Calculated properties

crystal & space group & case & method & remark & result \\
\hline
AuMn5 & P-62m, #189 & - & SevenNet-l3i5 (machine-learned potential) & - & lowest optical phonon frequency at Γ (imaginary shown as negative) 58.75 cm⁻¹ \\
Lu2TeS & R-3m & - & optB88-vdW & - & formation energy per atom -1.63 eV per atom \\
ZnPdY2O6 & R-3, #148 & - & MACE-MPA-0 (machine-learned potential) & - & Hill shear modulus 38.73 GPa; polycrystalline Young's modulus (Hill) 102.8 GPa; elastic modulus C11 218.8 GPa; elastic modulus C12 126.9 GPa; elastic modulus C13 56.67 GPa; elastic modulus C33 95.84 GPa \\
LaOH & F-43m, #216 & - & DFT-PBEsol & - & me* 0.88 m_e \\
Ag6AuPtSc4 & I4mm, #107 & - & PET-OMat-S (machine-learned potential) & without LO-TO splitting & highest phonon wavenumber at q = 0 (without LO–TO splitting) 228 cm⁻¹ \\
ordered Cd0.8Zn0.2Se & I-4, #82 & - & SCAN+rVV10 & - & computed energy gap 0.98 eV \\
Al6NiTi & C2/m, #12 & external pressure of 2.5 GPa & DFT-r2SCAN & - & largest Ti–ligand distance in the first coordination shell 2.811 angstrom; (V − V0)/V0 -2.049 % \\
Pt10Pd4CoFe & C2/m, #12 & - & EAM (force field) & - & B0 237 GPa \\
Cu3Ti4 & I4/mmm, #139 & - & PET-OMAD-S (machine-learned potential) & - & formation energy per atom -0.13 eV per atom \\
WNiAs2 & P63/mmc, #194 & - & PET-OMat-S (machine-learned potential) & without LO-TO splitting & highest phonon wavenumber at q = 0 (without LO–TO splitting) 254 cm⁻¹ \\
Ga2ZnMgBa & F222, #22 & - & vdW-DF-cx & doubtful: it includes the strain energy of another functional's geometry & ΔE vs. I-4m2 order -2.317 meV per atom \\
In2CuSbSe2 & I-4m2, #119 & - & r2SCAN+SOC & - & formation energy per atom -0.40 eV per atom \\